Sc3Fe7Al2 [R-3m]
functional: r2SCAN
nearest neighbours (Fe–Fe): 2.45 Å
nearest neighbours (Fe–Al): 2.49 Å
nearest neighbours (Sc–Fe): 2.86 Å
nearest neighbours (Sc–Al): 2.90 Å

C10H12Br4O [P21]
functional: r²SCAN+rVV10
nearest neighbours (H–O): 0.97 Å
nearest neighbours (C–H): 1.08 Å
nearest neighbours (C–C): 1.33 Å
nearest neighbours (C–O): 1.39 Å
nearest neighbours (C–Br): 1.89 Å

Sr2Pt2In [C2/c]
functional: r2SCAN
nearest neighbours (Pt–Pt): 2.69 Å
nearest neighbours (Pt–In): 2.76 Å
nearest neighbours (Sr–Pt): 3.21 Å

Hf2AlN [R-3m]
functional: r2SCAN
nearest neighbours (Hf–N): 2.24 Å
nearest neighbours (Hf–Al): 2.95 Å

ScCdSn [Cmmm]
functional: r2SCAN
nearest neighbours (Cd–Cd): 3.04 Å
nearest neighbours (Sc–Sn): 3.04 Å

AcFeHfO5 [C2/c]
functional: r²SCAN+U
nearest neighbours (Fe–O): 1.88 Å
nearest neighbours (Hf–O): 2.02 Å
nearest neighbours (Ac–O): 2.45 Å

MgNi3In2 [Cmmm]
functional: r2SCAN
nearest neighbours (Ni–In): 2.62 Å
nearest neighbours (Mg–Ni): 2.67 Å

Na3LiU2Se6 [C2/m]
functional: r²SCAN+rVV10
nearest neighbours (U–Se): 2.82 Å
nearest neighbours (Li–Se): 2.90 Å
nearest neighbours (Na–Se): 2.95 Å

SrTeS3 [P21/m]
functional: r²SCAN+rVV10
nearest neighbours (Te–S): 2.36 Å
nearest neighbours (Sr–S): 2.97 Å

C6H2Cl2INO2 [Pnma]
functional: r²SCAN+rVV10
nearest neighbours (C–H): 1.08 Å
nearest neighbours (O–N): 1.22 Å
nearest neighbours (C–C): 1.38 Å
nearest neighbours (C–Cl): 1.72 Å
nearest neighbours (C–I): 2.08 Å

Ba2Sr2La2Cu6O13 [Fmm2]
functional: r²SCAN+U
nearest neighbours (Cu–O): 1.80 Å
nearest neighbours (La–O): 2.45 Å
nearest neighbours (Sr–O): 2.59 Å
nearest neighbours (Ba–O): 2.75 Å

SrMg2Ag2Sn2 [R-3m]
functional: r2SCAN
nearest neighbours (Ag–Sn): 2.81 Å
nearest neighbours (Mg–Ag): 2.85 Å
nearest neighbours (Sr–Sn): 3.47 Å